DFT results

Q: What does MACE-MPA-0 (machine-learned potential) give for rhombohedral Na2SrPbBr6 (space group R3, No. 146)?
A: The formation energy from the elements is -1.7 eV/atom.

Q: What does BLYP give for TaWTi2C4 (space group P3m1) (remark: doubtful: it includes the strain energy of another functional's geometry)?
A: The formation energy from the elements is -0.3 eV/atom.

Q: What does GGA-PBEsol give for tetragonal Mg2YAg3 (space group P4/mmm, No. 123)?
A: The formation energy from the elements is -0.3 eV/atom.

Q: What does GGA-PBEsol give for monoclinic Cs3La2ScS6 (space group Cm, No. 8)?
A: The formation energy from the elements is -1.8 eV/atom.

Q: What does HSE06 give for hexagonal Y4C2SbP (space group P-6m2, No. 187)?
A: The formation energy from the elements is -0.8 eV/atom.

Task: estimate the BLYP result for trigonal Mo2ZrCN2 (space group P3m1, No. 156) (remark: doubtful: it includes the strain energy of another functional's geometry).
Answer: formation energy from the elements -0.5 eV/atom

Q: What does LAK give for tetragonal Hf2CB (space group P4/nmm, No. 129)?
A: The formation energy from the elements is -0.7 eV/atom.

Q: What does HSE06 give for orthorhombic CoPS (space group Pmn21, No. 31)?
A: The formation energy from the elements is -0.6 eV/atom.

Q: What does rev-vdW-DF2 give for orthorhombic Fe9ZnCd2 (space group Cmmm, No. 65) (remark: doubtful: it includes the strain energy of another functional's geometry)?
A: The formation energy from the elements is 0.2 eV/atom.

Task: estimate the HSE06 result for orthorhombic CoCuAl2 (space group Cmme, No. 67) (remark: doubtful: it includes the strain energy of another functional's geometry).
Answer: formation energy from the elements -0.3 eV/atom

Task: estimate the GGA-PBEsol result for SrAu2Al3 (space group P6/mmm).
Answer: formation energy from the elements -0.6 eV/atom

Task: estimate the LDA result for monoclinic Tl2SnPbS3 (space group Cm, No. 8).
Answer: formation energy from the elements -0.5 eV/atom